First-principles data

At the r2SCAN meta-GGA level, the (110) tetragonal Hf<sub>2</sub>Pt<sub>2</sub>AlSb surface (space group I-42d) (8.8 Å thick layer) shows a calculated band gap of 0.00 eV.
At the vdW-DF2 level, B2CNdRh2 (space group I4/mmm) shows a calculated band gap of 0.00 eV.
At the EV93 level, orthorhombic CuAsSe<sub>2</sub> (space group Pna2<sub>1</sub>) shows a calculated band gap of 0.23 eV.
According to DFT (PBEsol), the (100) tetragonal CaRuRhC<sub>2</sub> surface (space group I-4m2) (14.8 Å thick layer) has a calculated band gap of 0.00 eV.
At the HSE06 hybrid DFT level, tetragonal YFe<sub>4</sub>Sn<sub>6</sub> (space group I-42m) shows a calculated band gap of 0.00 eV.
At the r2SCAN+rVV10 level, the (101) surface of Cu2CoBr4 (space group I-42m) (4.9 Å film) shows a calculated band gap of 1.17 eV.
According to HSE06 hybrid DFT, hexagonal Ta<sub>3</sub>Ru<sub>3</sub>GeSi<sub>2</sub> (space group P-62m) has a calculated band gap of 0.00 eV.
According to HSE06 hybrid DFT, Ba2LiAgHfS5 (space group P-1) has a calculated band gap of 1.61 eV.
At the HSE06 hybrid DFT level, a (001) film of TiTaSn (about 7 Å thick, with Al for the outermost Sn) shows a calculated band gap of 0.00 eV.
At the r2SCAN+D3(BJ) level, a two-dimensional (2D) nanosheet of monoclinic Sn<sub>2</sub>GeSe<sub>6</sub> (space group C2/m) (1-layer) shows a calculated band gap of 0.67 eV.
At the HISS+SOC level, the (001) tetragonal TaNb<sub>2</sub> surface (space group I4/mmm) (4.9 Å thick layer) shows a calculated band gap of 0.00 eV.
According to evGW0@r2SCAN, tetragonal CaTiO<sub>3</sub> has a calculated band gap of 4.42 eV. In the lab, CaTiO3 (Pnma) shows a band gap of 3.62 eV.
At the DFT (PBEsol) level, the (001) monoclinic CaNi<sub>2</sub>In<sub>2</sub> surface (space group C2/m) (9.7 Å thick layer) shows a calculated band gap of 0.00 eV.
According to r2SCAN+rVV10, monoclinic TaTiSi<sub>3</sub>C<sub>5</sub> (space group Cm) has a calculated band gap of 0.00 eV.
At the HSE06 hybrid DFT level, monoclinic Ga<sub>2</sub>Al<sub>2</sub>B<sub>2</sub>As<sub>5</sub>P (space group C2) shows a calculated band gap of 1.26 eV.
At the optB88-vdW level, the (010) monoclinic Sr<sub>3</sub>Mg<sub>2</sub>Al<sub>4</sub> surface (space group C2/m) (4.8 Å thick layer) shows a calculated band gap of 0.00 eV.
At the HSE06 hybrid DFT level, a (010)-oriented film of CaY<sub>2</sub>Te<sub>3</sub> (~9 Å thick) shows a calculated band gap of 0.00 eV.
At the HSE06 hybrid DFT level, orthorhombic SrFe<sub>2</sub>ZrO<sub>6</sub> (space group Pmn2<sub>1</sub>) (remark: not the ground state; doubtful) shows a calculated band gap of 2.07 eV.
According to r2SCAN+D3(BJ), tetragonal Y<sub>6</sub>Cu<sub>2</sub>ZnAg<sub>3</sub> (space group I4mm) has a calculated band gap of 0.00 eV.
At the DFT-LDA level, the (001) surface of VNbO4 (space group P2/c) (10.0 Å film) shows a calculated band gap of 0.00 eV.
At the HSE06 hybrid DFT level, the (10-10) surface of Ca3PdIn3Ge2 (space group P-62m) (18.9 Å film) shows a calculated band gap of 0.00 eV.
At the MS-B86bl level, the (100) triclinic Sc<sub>3</sub>AuO<sub>6</sub> surface (space group P-1) (9.6 Å thick layer) shows a calculated band gap of 2.42 eV.
At the DFT (PBEsol) level, the (0001) surface of BeO (space group P63/m) (4.1 Å film) shows a calculated band gap of 5.42 eV. Experimentally, bulk BeO (P63mc) has a band gap of 10.6 eV.
According to HSEsol, the (100) tetragonal CaLa<sub>2</sub>ThN<sub>4</sub> surface (space group I4/mmm) (12.8 Å thick layer) has a calculated band gap of 1.63 eV.